Q: What does rev-vdW-DF2 give for orthorhombic SnPbSSe in Amm2, #38?
A: The ΔHf is -0.53 eV atom⁻¹.

Q: What does GGA-PBE give for tetragonal SnWS4 in I-4, #82?
A: The V/N is 33.3 Å³ per atom.

Q: What does PET-OMat-S (machine-learned potential) give for Mo3Cr3Pb2 in R32?
A: The isotropic shear modulus μ (Hill approximation) is 39.75 GPa, the VRH-averaged elastic modulus E is 107.1 GPa, the single-crystal elastic constant C11 is 165.4 GPa, the single-crystal elastic constant C12 is 113.0 GPa, the single-crystal elastic constant C13 is 78.66 GPa and the single-crystal elastic constant C33 is 182.7 GPa.

Q: What does DFT-LDA give for tetragonal bismuth ferrite (at 1 gigapascals)?
A: The largest single-site spin moment (m_max) is 3.555 μB.
Experimentally, BiFeO3 (R3c) at ambient pressure has an ordered moment of 3.8 μB (for Fe, approximate).

Q: What does GGA-PBEsol give for rhombohedral CuMn in R-3m, #166 (remark: doubtful)?
A: The ΔHf is 0.28 eV atom⁻¹.

Task: estimate the PET-OMat-S (machine-learned potential) result for rhombohedral Sn2CuAu in R3, #146.
Answer: V/N 21.7 Å³ per atom

Q: What does GGA-PBE give for hexagonal Ga3CoHo2 in P63/mmc, #194?
A: The V/N is 18.1 Å³ per atom.

Task: estimate the r2SCAN meta-GGA result for hexagonal Zn2PH in P-6m2, #187.
Answer: V/N 16.0 Å³ per atom

Task: estimate the GGA-PBE result for CsCl-type SiRu.
Answer: bulk elastic modulus 258 GPa

Q: What does PET-OMAD-S (machine-learned potential) give for Sn in P43212?
A: The relative energy vs. the P63/mmc polymorph is 27.06 meV/atom.

Task: estimate the PBEsol+SOC result for V2SeS in P-6m2.
Answer: density of states within about 0.2 eV of the Fermi energy 0.855 states/eV per atom and mean Fermi speed 3.069 10⁵ m/s

Task: estimate the DFT-LDA result for rhombohedral SnMg in R-3m, #166.
Answer: V/N 22.8 Å³ per atom

Q: What does GGA-PBEsol give for orthorhombic ordered Ga0.5Al0.5Sb0.25P0.25As0.5 in Aem2, #39?
A: The ΔHf is -0.30 eV atom⁻¹.

Task: estimate the GGA-PBE result for monoclinic lead pyrophosphate (Pb2P2O7) in P21/c, #14 (biaxially strained by +4.5% in the (001) plane).
Answer: hole conductivity effective mass (directional harmonic mean) 1.597 mₑ, energy relative to the unstrained structure 8.894 meV/atom and mean in-plane stress (negative in compression) 1.577 GPa

Q: What does rSCAN give for an isolated sheet of cadmium oxide (CdO) (-2.4% in-plane biaxial strain) (remark: doubtful)?
A: The energy relative to the unstrained structure is 17.92 meV/atom and the mean in-plane 2D stress (positive = tensile) is -2.181 N/m.

Q: What does GGA-PBEsol give for antiperovskite InLa3N in Pm-3m, #221 (under biaxial strain of -3% in the (001) plane, other dimensions fixed)?
A: The density of states within about 0.2 eV of the Fermi energy is 0.498 states/eV per atom, the energy relative to the unstrained structure is 28.86 meV/atom and the mean in-plane stress (negative in compression) is -6.289 GPa.

Q: What does MS2 give for M-type yttrium tantalate (remark: doubtful: it includes the strain energy of another functional's geometry)?
A: The relative energy vs. the P-4m2 polymorph is -223.7 meV/atom.

Task: estimate the MACE-MPA-0 (machine-learned potential) result for VOs2Al in Fm-3m (remark: without LO-TO splitting).
Answer: top zone-centre optical mode 309 cm⁻¹

Q: What does GGA-PBEsol give for monoclinic ordered Mg0.125Zn0.875O in Pm, #6?
A: The hole conductivity effective mass (directional harmonic mean) is 0.518 mₑ.

Task: estimate the GGA-PBEsol result for orthorhombic TiSi2O6 in C222, #21.
Answer: V/N 15.7 Å³ per atom

Q: What does PBEsol+SOC give for tetragonal LiH2N?
A: The average electron effective mass is 0.55 mₑ.

Q: What does GGA-PBE give for rhombohedral ordered Sc0.5In0.5N in R-3m, #166 (biaxially strained by +2.4% in the (0001) plane)?
A: The energy relative to the unstrained structure is 16.78 meV/atom and the mean in-plane stress (negative in compression) is 9.052 GPa.

Q: What does PET-OMat-S+D3(BJ) (machine-learned potential) give for tetragonal ordered Hf0.25Zr0.5Ti0.25O2 in P-42m, #111 (biaxially strained by -1.5% in the (001) plane)?
A: The energy relative to the unstrained structure is 6.294 meV/atom and the mean in-plane stress (negative in compression) is -6.262 GPa.

Task: estimate the GGA-PBEsol result for tetragonal TiCuKN2 in P-4m2, #115 (biaxially strained by +0.5% in the (001) plane).
Answer: lowest optical-branch frequency at the BZ center (negative for an imaginary mode) 90.24 cm⁻¹